Simulation summary

compound; symmetry; case; functional; result
Ti5NbRu6; Immm; -; DFT (r2SCAN); "a 4.360 angstrom; b-axis lattice constant 6.165 angstrom; lattice parameter c 13.07 angstrom; volumetric mass density 8.870 g/cm³; average nearest-neighbour interatomic distance 2.652 angstrom; smallest interatomic separation 2.641 angstrom"
orthorhombic Zn₂TiO₄; Imma; -; DFT (r2SCAN); "a 5.890 angstrom; b-axis lattice constant 5.975 angstrom; lattice parameter c 8.633 angstrom"
Ta2CN; P-6m2; O substituting for N (site 2 of 2), 25% O; DFT (r2SCAN); "a 2.987 angstrom; lattice parameter c 23.11 angstrom; mean distance between the dopant and its 6 nearest neighbours 2.302 angstrom; relative variation of the volume per atom 0.451 %"
cubic ZrNbAl₄; F4̄3m; hafnium dopant on a zirconium site (Hf_{Zr}), 1 in 4; DFT (r2SCAN); "a 7.354 angstrom; mean distance between the dopant and its 16 nearest neighbours 3.076 angstrom; relative variation of the volume per atom -0.353 %"
karrooite (MgTi₂O₅); Cmcm; indium dopant on a magnesium site (In_{Mg}), 1 in 6; DFT (r2SCAN); "a 3.740 angstrom; b-axis lattice constant 9.770 angstrom; lattice parameter c 10.10 angstrom; mean distance between the dopant and its 6 nearest neighbours 2.140 angstrom; relative variation of the volume per atom 1.660 %"
trigonal LaGa₂Si₂; P3̄m1; -; DFT (r2SCAN); "a 4.294 angstrom; lattice parameter c 6.827 angstrom; volumetric mass density 5.096 g/cm³; average nearest-neighbour interatomic distance 2.639 angstrom; smallest interatomic separation 2.514 angstrom"
orthorhombic Hf₃TaN₄; Pmm2; -; DFT (r2SCAN); "a 3.090 angstrom; b-axis lattice constant 5.466 angstrom; lattice parameter c 5.362 angstrom"
trigonal SrRu₂O₆; P3̄1m; fluorine dopant on an oxygen site (F_{O}), 1 in 18; DFT (r2SCAN); "a 5.216 angstrom; lattice parameter c 5.321 angstrom; mean distance between the dopant and its 2 nearest neighbours 2.129 angstrom; relative variation of the volume per atom 2.093 %"
brownmillerite Sr₂In₂O₅; Ima2; phosphorus dopant on an oxygen site (P_{O}) (site 1 of 3), 1 in 20; DFT (r2SCAN); "a 16.23 angstrom; b-axis lattice constant 6.062 angstrom; lattice parameter c 5.897 angstrom; mean distance between the dopant and its 2 nearest neighbours 2.492 angstrom; relative variation of the volume per atom 2.739 %"
YSc4GaN6; P3m1; -; hybrid DFT (HSE06); "a 3.203 angstrom; lattice parameter c 15.51 angstrom; volumetric mass density 5.091 g/cm³; average nearest-neighbour interatomic distance 2.240 angstrom; average bond length from Ga to its 6 closest atoms 2.187 angstrom"
orthorhombic Cu₂GeSe₃; -; phosphorus dopant on a selenium site (P_{Se}) (next to 3 Cu and 1 Ge), 1 in 15; DFT (r2SCAN); "a 3.931 angstrom; b-axis lattice constant 11.71 angstrom; lattice parameter c 5.559 angstrom; mean distance between the dopant and its 4 nearest neighbours 2.228 angstrom; relative variation of the volume per atom -1.135 %"
orthorhombic HfZr₆C₂N₅; Imm2; boron dopant on a carbon site (B_{C}) (next to 2 Hf and 4 Zr), 1 in 4; DFT (r2SCAN); "a 3.273 angstrom; b-axis lattice constant 4.618 angstrom; lattice parameter c 22.93 angstrom; mean distance between the dopant and its 6 nearest neighbours 2.321 angstrom; relative variation of the volume per atom 0.800 %"